Sr3Ag2Ga7 (space group C2/m), neutral strontium monovacancy (V(Sr)) (20-fold site), 36-atom cell by r²SCAN => D(E) averaged from about 0.4 eV below to about 0.4 eV above EF 0.354 states/eV per atom
Fe8Co2Si (space group C2/m) by LDA => magnetization M 1.89 μB/atom